Calculated properties

interstitial O in amorphous In-Ga-Zn oxide (In:Ga:Zn = 1:2:1), at a site where it rests at charge 0 as a peroxide ion, with O bonded to Ga at 1.87 Å, Zn at 2.22 Å, and O bonded to Zn at 1.96 Å, In at 2.15 Å, Fermi level at the conduction band minimum, against ½O2 / HISS (remark: a learned potential made the glass; not checked against measurements, and a related check on crystals missed; a single hole may be bound too weakly; one site in one model; includes a lasting rearrangement of the glass) / E_form, charge state -1 -0.30 eV
α-cristobalite SiO2(101) with 4.9 single silanols per nm², band of the Hf-O stretch of OH bonded to Hf (mixed with the bend of OH bonded to Hf; the lower in wavenumber of 2 such; 2 modes per cell) at the reacting site before the step Hf-O-H* + HfCl4 → Hf-O-HfCl3* + HCl (earlier: HfCl4 binds at O-H and loses Cl as HCl, then H2O replaces the grafted group's Cl with OH, releasing HCl (three times)), 1.6 nm² cell / DFT-PBEsol (remark: not checked against measurements; rough, from few k-points) / IR intensity per cell summed over both in-plane directions 440 km/mol
MgO (Fm-3m), B on Mg's site next to Sc on Mg's site, charge +1, spin 1/2, about Cs symmetry, nucleus: B with 3 O at 1.53 to 1.54 Å and 3 Mg at 2.53 Å, part of the defect and with the most spin / PBEsol on HSE06 geometries / isotropic ¹¹B hyperfine coupling constant 556 MHz / dipolar hyperfine coupling T of ¹¹B (A∥ = a_iso + 2T) 30.9 MHz / e²qQ/h for ¹¹B -0.78 MHz / Voronoi spin population of the atom 0.556 electrons
reaction Ir(EtCp)(CO)2* + H* → Ir(CO)2* + EtCpH* on Ir(111), EtCpH: 1-ethylcyclopentadiene / harmonic transition-state theory on optB88-vdW//rev-vdW-DF2 (remark: the same calculation in rev-vdW-DF2 missed its lab check on barriers; an adsorbate's ring lies on the surface, and has nearly left its metal; the saddle is only one stage's, and another may be higher; DFT didn't follow the whole path) / log₁₀(k_1/s⁻¹), forward step, per site with θ = 1 for each adsorbed reactant, T = 200 °C -4.0 / log₁₀(k_1/s⁻¹), forward step, per site with θ = 1 for each adsorbed reactant, T = 300 °C -1.2 / log₁₀(k_1/s⁻¹), forward step, per site with θ = 1 for each adsorbed reactant, T = 400 °C 0.8
hydroxylated monoclinic HfO2(-111) surface (2.3 terminal OH/nm², 2.3 bridging OH/nm²), C atom (bonded to H and 2 C; one of 4 alike) of intact adsorbed benzotriazole, coverage 0.76 per nm² / r²SCAN ΔSCF on r²SCAN+rVV10 geometries (remark: not checked against measurements) / core-level C 1s binding-energy shift (relative to C bonded to H and 2 C in gaseous benzotriazole, a mean over 4 such atoms) -0.23 eV / initial-state part of the C 1s shift (relative to C bonded to H and 2 C in gaseous benzotriazole, a mean over 4 such atoms) 0.66 eV / final-state (screening) part of the C 1s shift (relative to C bonded to H and 2 C in gaseous benzotriazole, a mean over 4 such atoms) -0.89 eV
α-aluminium oxide (R-3c), N_O-Zn_Al pair, charge -1, spin 1/2, about C1 symmetry, nucleus: O with 4 Al at 1.85 to 1.99 Å, 2.63 Å from the atom with the most spin / r²SCAN on HSE06 geometries (remark: in a test radical the isotropic part was over 25% off the all-electron value) / ¹⁷O hyperfine coupling (A_xx + A_yy + A_zz)/3 -13.3 MHz / A_dip(¹⁷O) (A∥ = A_iso + 2A_dip) -6.60 MHz
hydroxylated hexagonal La2O3(0001), with 10.0 OH per nm², reaction O-TiCl3* + H2O → O-TiCl2(OH)* + HCl (co-reactant's ligand exchange; following O-H* + TiCl4 → O-TiCl3* + HCl; the grafted Ti is bonded to one O and two OH of the surface), 1.20 nm² cell / transition-state theory on ωB97M-V//r²SCAN+rVV10 (remark: r2SCAN+rVV10 missed its lab check on barriers; the barrier may be largely the molecule's release from another site; the products lie above the transition state) / log10 of the reaction rate per free site in s⁻¹ from the gas at 1 Torr and 200 °C 3.5 / log10 of the reaction rate per free site in s⁻¹ from the gas at 1 Torr and 300 °C 3.4 / log10 of the reaction rate per free site in s⁻¹ from the gas at 1 Torr and 400 °C 3.4 / log10 k (s⁻¹) for barrier crossing from the adsorbed state, 100 °C 3.0 / log10 k (s⁻¹) for barrier crossing from the adsorbed state, 200 °C 5.3 / log10 k (s⁻¹) for barrier crossing from the adsorbed state, 300 °C 6.8
elementary step HCO* → CO* + H* on the Al/Cu-terminated η2-CuAl(001) surface, with cell axes ordered b < c < a / optB88-vdW//rev-vdW-DF2 (remark: not checked against measurements) / energy of reaction with all species adsorbed separately 0.70 eV